Computed values

According to ωB97X-D3(BJ), gaseous MnOF2 (name: difluorooxomanganese) has a distance between Mn and O of 1.548 Å, a center-to-ligand Mn-F separation of 1.729 Å, a F–Mn–F angle of 124 ° and a F–Mn–O angle of 118 °. According to ωB97X-D3(BJ), gaseous MnO (name: manganese monoxide) has a distance between Mn and O of 1.617 Å. At the ωB97X-D3(BJ) level, gaseous MnOCl2⁺ (quintet, rearranged, cation of: dichlorooxomanganese) shows a distance between Mn and O of 1.795 Å and a shortest d(Mn–Cl) of 2.069 Å. At the ωB97X-D3(BJ) level, gaseous MnOCl (name: chlorooxomanganese) shows a distance between Mn and O of 1.777 Å, a distance between Mn and Cl of 2.186 Å and a Cl–Mn–O angle of 180 °.